(111) cleavage through a layer of interstitial H in Rh (space group Fm-3m) (H coverage 4.0 atoms nm⁻² or 1 per 4 primitive 1×1 cells, no net cell charge, cleavage through a 2.19 Å interlayer gap) was studied in PBEsol on rescaled r2SCAN geometries (remark: not checked against measurements; may be of another magnetic state), where its change in rigid work of separation per H atom relative to the pure crystal equals -0.70 eV, its peak cohesive stress in unrelaxed cleavage, approximated by the stress at r2SCAN's peak-stress opening equals 35.1 GPa and its relative shift of the maximum traction from the pure-crystal value, estimated at the opening of maximum traction in r2SCAN equals -7.3 %.
Within PBEsol on rescaled r2SCAN geometries, (111) cleavage through a layer of interstitial H in Al (space group Fm-3m) (H coverage 4.84 atoms nm⁻² or 1 per 3 primitive 1×1 cells, no net cell charge, cleavage through a 2.30 Å interlayer gap) (remark: not checked against measurements) is found to have a change in rigid work of separation per H atom relative to the pure crystal of -0.42 eV, a peak cohesive stress in unrelaxed cleavage, approximated by the stress at r2SCAN's peak-stress opening of 10.2 GPa and a relative shift of the maximum traction from the pure-crystal value, estimated at the opening of maximum traction in r2SCAN of -16.8 %.
(111) cleavage through a layer of interstitial H in Cu (space group Fm-3m) (H coverage 6.03 atoms nm⁻² or 1 per 3 primitive 1×1 cells, no net cell charge, cleavage through a 2.06 Å interlayer gap) was studied in r2SCAN+rVV10 on r2SCAN geometries (remark: not checked against measurements), where its change in rigid work of separation per H atom relative to the pure crystal equals -0.65 eV, its peak cohesive stress in unrelaxed cleavage, approximated by the stress at r2SCAN's peak-stress opening equals 21.0 GPa and its relative shift of the maximum traction from the pure-crystal value, estimated at the opening of maximum traction in r2SCAN equals -12.6 %.
(110) cleavage through a layer of interstitial H in InP (space group F-43m) (cleavage between two atomic planes spaced 2.09 Å, exposing In and P on each face, electrically neutral cell, H areal density in the plane 4.05 atoms/nm² or 1 per primitive mesh) was studied in r2SCAN+rVV10 on r2SCAN geometries (remark: not checked against measurements), where its change in rigid work of separation per H atom relative to the pure crystal equals -1.01 eV, its peak cohesive stress in unrelaxed cleavage, approximated by the stress at r2SCAN's peak-stress opening equals 12.2 GPa and its relative shift of the maximum traction from the pure-crystal value, estimated at the opening of maximum traction in r2SCAN equals -19.1 %.